Computed values

DFT (r2SCAN) run on ZrPd14Ag intermetallic (P4/mmm, no. 123) finished: (ρλ)_max (worst transport axis) = 12.9 ×10⁻¹⁶ Ω m²
r2SCAN+rVV10 run on lithium scandium telluride LiSc2Te3 (Immm, no. 71) finished: (ρλ)_max (worst transport axis) = 36.5 ×10⁻¹⁶ Ω m²
DFT (r2SCAN) run on MoNi14Cu intermetallic (P4/mmm, no. 123) finished: (ρλ)_max (worst transport axis) = 17.4 ×10⁻¹⁶ Ω m², degree of spin polarization of the current = 32 %
DFT (r2SCAN) run on V4GaSiC2 (P-6m2) finished: (ρλ)_max (worst transport axis) = 55.4 ×10⁻¹⁶ Ω m²
DFT (r2SCAN) run on Y6Ir2Ga intermetallic (Immm, no. 71) finished: (ρλ)_max (worst transport axis) = 47.3 ×10⁻¹⁶ Ω m²
DFT (r2SCAN) run on cobalt aluminum germanide CoAlGe (Pnma, no. 62) finished: (ρλ)_max (worst transport axis) = 18.0 ×10⁻¹⁶ Ω m², degree of spin polarization of the current = 14 %
DFT (r2SCAN) run on copper niobium selenide Cu2Nb3Se6 (Cmc21, no. 36) finished: (ρλ)_max (worst transport axis) = 58.0 ×10⁻¹⁶ Ω m²
DFT (r2SCAN) run on magnesium ruthenium germanide MgRuGe (I4mm, no. 107) finished: (ρλ)_max (worst transport axis) = 99.7 ×10⁻¹⁶ Ω m²